{"compound": "Mn₂Ta₂O₇ (110)", "space_group": "#12", "system": "10.5 Å thin film", "method": "HSE12s", "remark": "not the ground state", "largest spin moment on one atom [μB]": 4.626}
{"compound": "iridium(IV) fluoride (IrF₄)", "space_group": "#43", "system": "(100) face, 14.0 Å thin film", "method": "DFT (r2SCAN)", "largest spin moment on one atom [μB]": 1.422}
{"compound": "ilmenite nickel titanium trioxide", "space_group": "#148", "experiment": "ordered moment 2.2 μB (trigonal, for Ni, 4.2 K)", "method": "TM", "remark": "not the ground state", "largest spin moment on one atom [μB]": 1.595}
{"compound": "TaNi₇", "space_group": "#225", "method": "DFT (PBEsol)", "remark": "doubtful: the run may have ended in a false, metastable or unconverged electronic or spin state", "largest spin moment on one atom [μB]": 0.279}
{"compound": "V₃PO₇", "system": "slab model of the (11-20) surface, roughly 8 angstroms thick, using the ordered phase's crystallographic axes", "method": "PBEsol+U", "largest spin moment on one atom [μB]": 2.097}
{"compound": "NdTeCl", "space_group": "#129", "method": "DFT (r2SCAN)", "largest spin moment on one atom [μB]": 2.789}
{"compound": "Li₂UN₂", "space_group": "#164", "method": "hybrid DFT (HSE06)", "largest spin moment on one atom [μB]": 1.613}
{"compound": "RuInO₄", "system": "slab model of the (001) surface, ~8 Å thick, indexed on the ordered crystal's axes, outermost O replaced by S", "method": "DFT (PBEsol)", "remark": "doubtful", "largest spin moment on one atom [μB]": 0.134}
{"compound": "MnSn₂O₂Cl₂", "system": "two-dimensional structure", "method": "DFT (PBEsol)", "largest spin moment on one atom [μB]": 4.120}
{"compound": "scheelite-type hafnium germanate", "system": "Hf-site Ru, 12.5% Ru doping", "method": "DFT (r2SCAN)", "remark": "doubtful: differences from other cells or methods may come from unequal k-meshes, smearings or other settings", "largest spin moment on one atom [μB]": 1.351}
{"compound": "Na₂PbMnCl₆", "space_group": "#146", "method": "DFT (PBEsol)", "largest spin moment on one atom [μB]": 4.419}
{"compound": "YbCr₂Si₂ (100)", "space_group": "#139", "system": "3.7 Å thin film", "method": "DFT (PBEsol)", "largest spin moment on one atom [μB]": 0.000}
{"compound": "tetragonal gadolinium orthoniobate (101)", "system": "9.4 Å thin film", "method": "DFT (PBEsol)", "largest spin moment on one atom [μB]": 6.877}
{"compound": "monazite-type bismuth orthophosphate", "space_group": "#14", "system": "P-site Mo, substituted fraction x = 1/4", "method": "DFT (r2SCAN)", "remark": "doubtful: the result may have an error that comes from the set-up or the analysis", "largest spin moment on one atom [μB]": 0.489}
{"compound": "Fe3Ge", "space_group": "Pm-3m", "system": "(111) surface, 6.2 Å film", "method": "DFT (PBEsol)", "largest spin moment on one atom [μB]": 2.223}
{"compound": "Ca3SiO", "space_group": "Imma", "system": "In substituting for Ca (11-fold site), 1 in 18", "method": "DFT (r2SCAN)", "largest spin moment on one atom [μB]": 0.112}